Calculated properties

crystal  space group  case  functional  remark  result
non-crystalline Al2O3 carrying 7.2 OH per nm² of surface  -  surface O atom (bonded to H and 2 Al; donating an H bond to Br; 2.4 Å below the adsorbate-free surface's top heavy atom) beside reacted HBr (split into Br (with no bond to the surface) and H (on O)), coverage 0.90 per nm²  r²SCAN+rVV10  one small patch, and a learned potential made the glass; the surface is metastable, as it has a lower form; other products may be lower  bonded O–H distance 1.00 Å; shortest O–Al bond length 1.78 Å; longest O-Al bond distance 1.80 Å; H···Br distance of the donated hydrogen bond 2.17 Å
gas-phase dissociative electron attachment e⁻ + SnH3(NMe2) → SnH2(NMe2)⁻ + H  -  -  r²SCAN-D4//ωB97X-D3(BJ)  not checked against measurements  thermodynamic threshold energy at 0 K 1.03 eV
gaseous SiHBr2I  -  name: dibromoiodosilane  ωB97X-D3(BJ)  -  Hirshfeld partial charge on silicon 0.25 e; Hirshfeld partial charge on hydrogen -0.05 e; Hirshfeld (stockholder) charge of each Br atom -0.08 e; Hirshfeld partial charge on iodine -0.04 e
non-crystalline SiO2 carrying 4.1 OH per nm² of surface  -  N atom (in a molecule with no bond to the surface; bonded to 2 C and Si) of intact adsorbed SiH(NMe2)3, coverage 0.69 per nm²  r²SCAN+rVV10  one small patch, and a learned potential made the glass; the surface is metastable, as it has a lower form  shortest N–C bond length 1.45 Å; longest N-C bond distance 1.46 Å; bonded N–Si distance 1.69 Å; z coordinate relative to the highest non-hydrogen atom of the slab without adsorbate 0.4 Å
RhCl(CO)2* → Rh(CO)2* + Cl* on Rh(111) precovered with 6.0 O/nm²  -  1.01 nm² cell  harmonic transition-state theory on rev-vdW-DF2  this method missed its lab check on clean surfaces' barriers; the barrier may be too high, as the path starts above the reactants' lowest state; the layer rearranges into a higher form than its reference, and a lower one may exist; may be too fast, as any rise to the separated fragments isn't counted  log10 of the rate constant of the forward reaction in s⁻¹ at 200 °C 6.1; log10 of the rate constant of the forward reaction in s⁻¹ at 300 °C 7.3; log10 of the rate constant of the forward reaction in s⁻¹ at 400 °C 8.1; log10 of the unblocked reaction probability per gas-surface encounter at 300 °C (no blocking by the layer) 0.0
CH3C(CH2)N adsorbed on W(110)  -  -  rev-vdW-DF2  this method missed its lab check  formation energy referenced to gas-phase CH4, NH3 and H2 0.56 eV
hydroxylated monoclinic HfO2(-111) with 2.3 terminal and 2.3 bridging OH/nm²  -  reaction O-H* + Ta(NMe2)5 → O-Ta(NMe2)4* + HNMe2 (first ligand exchange), 1.31 nm² cell  r²SCAN+rVV10  -  change in activation energy on including ZPE, with the adsorbed state as the initial state -0.06 eV; zero-point vibrational energy (ZPVE) correction to the TS energy, relative to the separated reactants -0.07 eV; zero-point energy correction to the adsorption energy before reaction -0.01 eV; zero-point vibrational energy (ZPVE) correction to the reaction energy between separated reactants and separated products 0.04 eV
reaction SnOBr(g) + e⁻ → SnO(g) + Br⁻(g)  -  -  PBE0-D3(BJ)//ωB97X-D3(BJ)  not checked against measurements  thermodynamic threshold energy at 0 K -1.66 eV
the gas-phase ion-pair formation e⁻ + GeMe2I2 → GeMe2I⁺ + I⁻ + e⁻  -  -  r²SCAN-D4//ωB97X-D3(BJ)  not checked against measurements  thermodynamic threshold energy at 0 K 6.67 eV
the reaction MoCp(NO)* → Mo(Cp)* + NO* on Mo(321)  -  -  optB88-vdW//rev-vdW-DF2  the same calculation in rev-vdW-DF2 missed its lab check; a lower path, on which other bonds change too, may exist  energy barrier for the surface reaction from the adsorbed initial state 0.61 eV
TiC  Fm-3m  B trapped at a vacancy of Ti, B next to 4 C, host C displaced off the lattice sites, including the vacancy's formation, B taken from α-rhombohedral B, removed Ti referred to the pure element  PBEsol on rescaled r²SCAN geometries  not checked against measurements  solution energy without ZPE correction 4.93 eV
C49 zirconium disilicide  -  -  TASK  not checked against measurements  areal ballistic conductance for transport normal to the (001) plane 0.364 ×10¹⁵ S/m²; areal ballistic conductance for transport normal to the (100) plane 0.315 ×10¹⁵ S/m²; areal ballistic conductance for transport normal to the (010) plane 0.200 ×10¹⁵ S/m²; areal ballistic conductance for transport normal to the (110) plane 0.311 ×10¹⁵ S/m²; areal ballistic conductance for transport normal to the (101) plane 0.334 ×10¹⁵ S/m²; areal ballistic conductance for transport normal to the (011) plane 0.359 ×10¹⁵ S/m²
ordered Sc0.125Al0.875N  Cm  Ba dopant on a Sc site, an ordered alloy  DD-RSH-CAM  this method missed its lab check on levels  zero-phonon line for electron capture in charge state 0 3.50 eV; reorganisation energy λ for electron capture by a centre of charge 0 0.90 eV; average phonon energy for electron capture in charge state 0 68 meV; lower bound on the HR factor for electron capture at charge 0 13.3; classical activation energy for non-radiative electron capture by a centre of charge 0 1.87 eV; luminescence band maximum for radiative capture of an electron by the defect with charge 0 2.60 eV
Ru (0001), bare  -  reaction Hf(NMe2)4 → C8H23HfN4* + H* (by C-H scission; Hf(NMe2)4 = tetrakis(dimethylamido)hafnium) at a full inhibitor layer of 1,3-dimethylimidazol-2-ylidene (bound by IMe → C5H7N2* + ½ H2; 3.8 per nm²), 1.57 nm² cell, gas at 10 Pa  transition-state theory on r²SCAN+rVV10  not checked against measurements; a higher saddle may lie on the way; a product has no bond to the surface, and might desorb; with estimated vibrations  log₁₀ of the net reaction rate per surface site (s⁻¹) at 150 °C, side reactions ignored -32.1; log₁₀ of the net reaction rate per surface site (s⁻¹) at 250 °C, side reactions ignored -27.3; log₁₀ of the net reaction rate per surface site (s⁻¹) at 350 °C, side reactions ignored -23.9
WF6 adsorbed on an amorphous Si2N2O surface terminated with 1.7 NH2, 3.4 OH and 3.4 NH groups per nm²  -  coverage 0.85 per nm², intact  rev-vdW-DF2//r²SCAN+rVV10  not checked against measurements; one small patch, and a learned potential made the glass; the surface is metastable, as it has a lower form; a bond of the surface opens  adsorption energy E_ads (negative = exothermic) -1.04 eV
indium gallium zinc oxide  P2/m  Si dopant on a Ga site neighboring a N dopant on an O site, Ga and Zn ordered in rows, charge +1, spin 1/2, on the O site with 2 Ga and 2 Zn at a mean 2.03 Å, about C1 symmetry, nucleus: N with 1 Si at 1.76 Å, 1 Ga at 1.99 Å and 1 Zn at 2.04 Å, part of the defect and with the most spin  HSE06  -  ¹⁴N Fermi contact hyperfine constant 33.3 MHz; ¹⁴N anisotropic hyperfine constant b (A∥ = a + 2b) 39.1 MHz; ¹⁴N quadrupole coupling constant e²qQ/h 4.30 MHz; electric field gradient asymmetry parameter 0.36; integrated spin magnetization in the atom's Voronoi volume 0.826 electrons; s-orbital spin population in the atom's PAW sphere 0.023 electrons